Nb4SnBa6O18 in R-3m, mobile electrons
functional: r2SCAN with spin–orbit coupling
900 K Seebeck coefficient when doped to 1e+18 carriers per cubic centimeter: -843 μV K⁻¹
900 K Seebeck coefficient when doped to 1e+19 carriers per cubic centimeter: -645 μV K⁻¹
900 K Seebeck coefficient when doped to 1e+20 carriers per cubic centimeter: -446 μV K⁻¹
900 K Seebeck coefficient when doped to 1e+21 carriers per cubic centimeter: -247 μV K⁻¹

TaScS4 in P2/m, mobile electrons
functional: r2SCAN with spin–orbit coupling
remark: The undoped crystal's own electrons and holes change the coefficient by 10 μV/K or more up to 10¹⁹ per cm³ at 600 K and up to 10²⁰ at 900 K, and the second set's often at heavier doping and lower temperature too. Those values hang on the gap, and on giving electrons and holes the same relaxation time. r2SCAN usually makes a gap too narrow. HSE06 gives these bands a gap of 0.70 eV
900 K Seebeck coefficient when doped to 1e+18 carriers per cubic centimeter: -56 μV K⁻¹
900 K Seebeck coefficient when doped to 1e+19 carriers per cubic centimeter: -93 μV K⁻¹
900 K Seebeck coefficient when doped to 1e+20 carriers per cubic centimeter: -232 μV K⁻¹
900 K Seebeck coefficient when doped to 1e+21 carriers per cubic centimeter: -93 μV K⁻¹

half-Heusler BiPdLa, holes
functional: HSE06 with spin–orbit coupling
900 K Seebeck coefficient when doped to 1e+18 carriers per cubic centimeter: -2 μV K⁻¹
900 K Seebeck coefficient when doped to 1e+19 carriers per cubic centimeter: 44 μV K⁻¹
900 K Seebeck coefficient when doped to 1e+20 carriers per cubic centimeter: 130 μV K⁻¹

TaO5As in P4/n, mobile electrons
functional: HSE06 with spin–orbit coupling
900 K Seebeck coefficient when doped to 1e+18 carriers per cubic centimeter: -682 μV K⁻¹
900 K Seebeck coefficient when doped to 1e+19 carriers per cubic centimeter: -485 μV K⁻¹
900 K Seebeck coefficient when doped to 1e+20 carriers per cubic centimeter: -295 μV K⁻¹
900 K Seebeck coefficient when doped to 1e+21 carriers per cubic centimeter: -154 μV K⁻¹

Ba3Se2S in P-3m1, holes
functional: r2SCAN with spin–orbit coupling
900 K Seebeck coefficient when doped to 1e+18 carriers per cubic centimeter: 746 μV K⁻¹
900 K Seebeck coefficient when doped to 1e+19 carriers per cubic centimeter: 548 μV K⁻¹
900 K Seebeck coefficient when doped to 1e+20 carriers per cubic centimeter: 352 μV K⁻¹
900 K Seebeck coefficient when doped to 1e+21 carriers per cubic centimeter: 173 μV K⁻¹

LaLiO2 in P2_1/c, mobile electrons
functional: r2SCAN with spin–orbit coupling
900 K Seebeck coefficient when doped to 1e+18 carriers per cubic centimeter: -786 μV K⁻¹
900 K Seebeck coefficient when doped to 1e+19 carriers per cubic centimeter: -588 μV K⁻¹
900 K Seebeck coefficient when doped to 1e+20 carriers per cubic centimeter: -390 μV K⁻¹
900 K Seebeck coefficient when doped to 1e+21 carriers per cubic centimeter: -202 μV K⁻¹

LiSbS2 in C2/c, holes
functional: HSE06 with spin–orbit coupling
900 K Seebeck coefficient when doped to 1e+18 carriers per cubic centimeter: 443 μV K⁻¹
900 K Seebeck coefficient when doped to 1e+19 carriers per cubic centimeter: 302 μV K⁻¹
900 K Seebeck coefficient when doped to 1e+20 carriers per cubic centimeter: 137 μV K⁻¹

mercury indium selenide in I-4, holes
functional: r2SCAN with spin–orbit coupling
remark: The undoped crystal's own electrons and holes change the coefficient by 10 μV/K or more up to 10¹⁸ per cm³ at 900 K, and the second set's often at heavier doping and lower temperature too. Those values hang on the gap, and on giving electrons and holes the same relaxation time. r2SCAN usually makes a gap too narrow. HSE06 gives these bands a gap of 1.33 eV
900 K Seebeck coefficient when doped to 1e+18 carriers per cubic centimeter: 630 μV K⁻¹
900 K Seebeck coefficient when doped to 1e+19 carriers per cubic centimeter: 496 μV K⁻¹
900 K Seebeck coefficient when doped to 1e+20 carriers per cubic centimeter: 306 μV K⁻¹
900 K Seebeck coefficient when doped to 1e+21 carriers per cubic centimeter: 143 μV K⁻¹